Calculated properties

## reaction Cu(dmap)2* → Cu(dmap)* + dmap* on Al/Cu-terminated η2-CuAl(001) (axes b < c < a), dmap: 1-dimethylamino-2-propoxide
optB88-vdW//rev-vdW-DF2 results
remark: this method puts whole depositions too far uphill
ΔrE for separately adsorbed species: -0.68 eV

## amorphous In-Ga-Zn oxide (In:Ga:Zn = 1:4:1), H atom (neighbours Ga at 1.66 Å (which has 3 O), Ga at 1.84 Å (4 O); nearest O at 2.69 and 2.72 Å) at an O vacancy holding one H (charge 0; as H on metal; the missing O was bonded to 1 In and 2 Ga; nearest metals Ga at 1.7 Å, Ga at 2.1 Å, In at 3.0 Å, Ga at 3.2 Å and Ga at 3.3 Å)
r²SCAN results
remark: a learned potential made the glass; it may ionize in a larger cell; this form is never the stable one in HSE06
s-projected atomic spin population (PAW sphere): 0.002 electrons

## zircon (O4SiZr), silicon monovacancy, charge 0, spin 1, about C1 symmetry, nucleus: Zr with 8 O at 2.03 to 2.46 Å, 3.39 Å from the atom with the most spin
r2SCAN on HSE06 geometries results
remark: a lower, rearranged state exists; the state is in doubt
quadrupole interaction constant eQV_zz/h for zirconium-91: -44.4 MHz
spin-up minus spin-down electron count in the atom's Voronoi cell: 0.007 electrons

## tetragonal (P42/nmc) HfO2 co-doped with 6.25 at.% Al and 6.25 at.% Nb (cation basis), on a (001) polar-phase template at 0% epitaxial strain, in its own energetically favored orientation, one Hf28Al2Nb2O64 quasirandom configuration
PBEsol results
remark: the same calculation in r2SCAN+rVV10 missed its lab check; the tetragonal cell is distorted, and is tetragonal only on average
film energy relative to the polar orthorhombic phase (Pca2_1) film: 29.9 meV per formula unit